| Compound | Symmetry | System | Method | Remark | Result |
|---|---|---|---|---|---|
| (11-20)-oriented LaZnPS surface | R-3m | 6.5 Å thick layer | r2SCAN | - | CBM depth below vacuum 2.8 eV |
| V3Rh5 | Amm2 | - | r²SCAN+D3(BJ)-ATM | doubtful: a missing or small moment may come from starting with too little spin, or none | density of states within about 0.4 eV of the Fermi energy 0.961 states/eV per atom |
| intermetallic Mg3Y3RhPd2 | P31m | - | r²SCAN+rVV10 | - | density of states within about 0.4 eV of the Fermi energy 0.672 states/eV per atom |
| ordered Cs2SeTe0.5S1.5 | P1 | - | rSCAN | doubtful: it includes the strain energy of another functional's geometry | energy relative to the composition-weighted average of Cs2SeS2 and Cs2SeTe2 in their Cmc21 forms 14.77 meV per atom |
| IrRhGe4 (iridium rhodium germanide) | I41/amd | (010) surface plane, 8.3 Å thick layer | HSE03+SOC | - | E_vac − EF 4.7 eV |
| ScZr4N (scandium zirconium nitride) | P-1 | neutral vacant Zr site (14-fold site), supercell of 36 atoms | HSE06 | - | density of states within about 0.4 eV of the Fermi energy 0.686 states/eV per atom |
| intermetallic RhCu3Al6 | P3m1 | In dopant on an Al site (site 1 of 6), 1-in-18 replacement | r²SCAN+SOC | - | density of states within about 0.4 eV of the Fermi energy 0.180 states/eV per atom |
| intermetallic Hf5Fe4Zn | P4/mmm | - | SG4 | doubtful | density of states within about 0.2 eV of the Fermi energy 0.457 states/eV per atom |
| intermetallic AgAl5 | P-3m1 | - | mBEEF | - | calculated band gap 0.0 eV |
| Rb2NaAs (rubidium sodium arsenide) | Cmcm | - | r2SCAN | - | calculated band gap 0.5 eV |
| K4AgCl5 (potassium silver chloride) | I4 | (100) surface plane, 14.3 Å thick layer | HSE06 | - | CBM depth below vacuum 1.7 eV |
| Mg4SiGeO8 | F-43m | - | AM05 | - | harmonic average of the effective mass of holes over crystal directions 2.150 mₑ; energy relative to the composition-weighted average of Mg2SiO4 and Mg2GeO4 in their Fd-3m forms 4.175 meV per atom |
| intermetallic Zr4IrGa | I422 | - | optB88-vdW | - | density of states within about 0.2 eV of the Fermi energy 0.953 states/eV per atom |
| L12 Pt3Ag | Pm-3m | Sn dopant on an Ag site, 1-in-8 replacement | mBEEF | - | density of states within about 0.4 eV of the Fermi energy 0.808 states/eV per atom |
| (010)-oriented Ga3PAs2 surface | Cc | 17.8 Å thick layer | PBEsol | - | specific surface energy 0.8 J/m2 |
| (110)-oriented wurtzite-derived Mg2SbN3 surface | - | 15.4 Å thick layer | HISS+SOC | - | CBM depth below vacuum 3.5 eV |
| intermetallic Rh3Ni3Cu2Al8 | P4/mmm | neutral Ni-on-Cu antisite defect, pure-element reservoirs, 32-atom supercell | HSE06 | doubtful: it includes the strain energy of another functional's geometry | formation energy -1.0 eV |
| SrMgZn2Ge2 (strontium magnesium zinc germanide) | P-3m1 | (11-20) surface plane, 10.7 Å thick layer | PBEsol | - | E_vac − EF 3.7 eV |
| (100)-oriented intermetallic LaZn4 surface | Cmcm | 9.4 Å thick layer | r2SCAN | - | average distance from each atom to its closest neighbor 2.637 Å; film thickness (nucleus to nucleus) 8.754 Å; shortest interatomic distance 2.458 Å |
| Na5NpO6 (sodium neptunium oxide) | C2/m | Cl dopant on an O site (site 1 of 2), 1-in-18 replacement | r2SCAN | - | substitution energy E_sub 0.1 eV |
| (110)-oriented inverse Heusler Mn2FeAl surface | - | 6.0 Å thick layer | PBEsol | doubtful | net magnetization 0.5 μB per atom |
| TiP2O6F2 | P-3 | - | SevenNet-l3i5+D3(BJ) (machine-learned potential) | - | heat of formation -2.6 eV/atom |
| SrRuTeO6 | P312 | - | HSE06 | - | net magnetization 0.2 μB per atom |
| (11-20)-oriented ordered Cs1.5Rb1.5Bi surface | P3m1 | 6.4 Å thick layer | r2SCAN | - | CBM depth below vacuum 1.6 eV |